DFT results

Compound & Symmetry & Case & Theory & Remark & ΔH$_{f}$ [eV per atom] \\
\hline
ReSnTe$_{4}$ & #156 & - & DFT-LDA & doubtful: it includes the strain energy of another functional's geometry & 0.17 \\
Hf$_{3}$S$_{8}$Sn & - & 2D slab & WC & doubtful: it includes the strain energy of another functional's geometry & -1.26 \\